DFT results

Q: What does DFT-PBEsol give for ordered Ga₀.₅Al₀.₅P₀.₂₅As₀.₇₅ (Fmm2) (remark: without LO-TO splitting)?
A: The top zone-centre optical mode is 411 cm-1.